Calculated properties

At the DFT-r2SCAN level, the ruthenium silicide RuSi in #221 ((110) biaxial tension, equal in-plane strains, zero out-of-plane normal stress) (remark: run without spin, though a magnetic state lies lower at the highest stress; past the first instability in r2SCAN) shows a stiffness of the softest long-wavelength acoustic mode at 6% biaxial strain of 44.2 GPa and a stiffness of the softest long-wavelength acoustic mode at 10% biaxial strain of 16.4 GPa.